Calculated properties

Calculations on CrAu3 [P63/mmc] (spins parallel) with PBEsol yield a mean density of states in a window of roughly ±0.4 eV centred on E_F of 0.645 states/eV per atom, a spin polarisation near the Fermi level of 33.08 % and a largest local magnetic moment (spin contribution) of 3.589 μB. With PBEsol, we obtain for Sc7Pd2Te2 [Imm2] a mean density of states in a window of roughly ±0.4 eV centred on E_F of 0.988 states/eV per atom. Calculations on Co₉GaSc₂ [P4/mmm] with SCAN+rVV10 yield a mean density of states in a window of roughly ±0.4 eV centred on E_F of 0.433 states/eV per atom, a spin polarisation near the Fermi level of -57.89 % and a largest local magnetic moment (spin contribution) of 1.636 μB. With PBEsol, we obtain for CoCu₃Ni [Cm] a mean density of states in a window of roughly ±0.4 eV centred on E_F of 0.704 states/eV per atom, a spin polarisation near the Fermi level of -47.78 % and a largest local magnetic moment (spin contribution) of 1.639 μB. Calculations on SnBi3O7 [C2221] with optB88-vdW (remark: doubtful: the average over energy may be far from the value at the Fermi level itself, and can even change the other way) yield a mean density of states in a window of roughly ±0.4 eV centred on E_F of 0.306 states/eV per atom. With r²SCAN, we obtain for Ge₃Mo₅ [I4/mcm] (+0.75% shear, axes [100] and [001]) a mean density of states in a window of roughly ±0.4 eV centred on E_F of 0.634 states/eV per atom, a strain energy of 0.243 meV atom⁻¹ and a shear stress component of 0.698 GPa. Calculations on Al₈IrNi₂PtRh₄ [Imm2] with AM05 yield a mean density of states in a window of roughly ±0.4 eV centred on E_F of 0.459 states/eV per atom. Calculations on Ag₃Al₄Ir₆Rh₃ [Cm] (under 6 GPa pressure) with vdW-DF2 yield a mean density of states in a window of roughly ±0.4 eV centred on E_F of 0.836 states/eV per atom. With r²SCAN, we obtain for Ni₅PdPt₆ [Immm] a mean density of states in a window of roughly ±0.4 eV centred on E_F of 1.050 states/eV per atom, a spin polarisation near the Fermi level of -52.09 % and a largest local magnetic moment (spin contribution) of 0.962 μB. With PBEsol, we obtain for Pt5Ni [P4/mmm] (spins alternating (100) planes) a mean density of states in a window of roughly ±0.4 eV centred on E_F of 1.577 states/eV per atom and a largest local magnetic moment (spin contribution) of 0.000 μB. Calculations on Mo₃ReS₈ [P6̄m2] with r2SCAN+D3(BJ) yield a mean density of states in a window of roughly ±0.4 eV centred on E_F of 0.301 states/eV per atom. With LDA, we obtain for Al₄Cu₂NiPt [P4/mmm] a mean density of states in a window of roughly ±0.4 eV centred on E_F of 0.238 states/eV per atom. With r²SCAN, we obtain for Ba4Zn6TlGaSn8 [I-42m] a mean density of states in a window of roughly ±0.4 eV centred on E_F of 0.260 states/eV per atom. Calculations on Pb₆S₅ [C2/m] with TM yield a mean density of states in a window of roughly ±0.4 eV centred on E_F of 0.200 states/eV per atom. Calculations on HfCo2Ga [Pm-3m] with r²SCAN yield a mean density of states in a window of roughly ±0.4 eV centred on E_F of 0.381 states/eV per atom, a spin polarisation near the Fermi level of 27.69 % and a largest local magnetic moment (spin contribution) of 0.898 μB. With PBEsol, we obtain for InNiPdSiSr [Pma2] a mean density of states in a window of roughly ±0.4 eV centred on E_F of 0.585 states/eV per atom. With PBEsol, we obtain for CrSbS2 [C2/m] (remark: doubtful: it relaxed to a cell whose proportions differ from the given one's by over 8%) a mean density of states in a window of roughly ±0.4 eV centred on E_F of 0.288 states/eV per atom and a largest local magnetic moment (spin contribution) of 2.622 μB. With LAK, we obtain for Ca6TaSO7 [F-43m] a mean density of states in a window of roughly ±0.4 eV centred on E_F of 0.324 states/eV per atom. Calculations on Cd7SSe5Te [R3m] with TASK yield a mean density of states in a window of roughly ±0.4 eV centred on E_F of 0.075 states/eV per atom. Calculations on Nb₅Si₃ (pentaniobium trisilicide) [I4/mcm] (under 8 GPa pressure) with vdW-DF2 yield a mean density of states in a window of roughly ±0.4 eV centred on E_F of 0.422 states/eV per atom. Calculations on AgBPt [P3̄m1] (uniaxial [112̄0] strain of -3%, laterally clamped) with r2SCAN+D3(BJ)-ATM+SOC (remark: doubtful: the cells may differ in a second way, such as a distortion that only some of them made, so their differences needn't come from the stated change) yield a mean density of states in a window of roughly ±0.4 eV centred on E_F of 0.353 states/eV per atom. With LAK, we obtain for Ge₄La₃Rh₄ [Immm] a mean density of states in a window of roughly ±0.4 eV centred on E_F of 0.505 states/eV per atom. With OFR2, we obtain for C₂Ge₁₀SiSn₃ [Cm] a mean density of states in a window of roughly ±0.4 eV centred on E_F of 0.153 states/eV per atom. With SCAN, we obtain for InNb₁₅ [Pm3̄m] a mean density of states in a window of roughly ±0.4 eV centred on E_F of 1.066 states/eV per atom.